Calculations on Ba-substituted perovskite SrZrO3 (2 Ba on Sr sites per 8 formula units) (single quasi-random supercell, zero stress) with DFT-LDA (remark: not checked against measurements) yield an energy with respect to 0.75 SrZrO3 + 0.25 BaZrO3 in their perovskite phases of 42.6 meV per formula unit.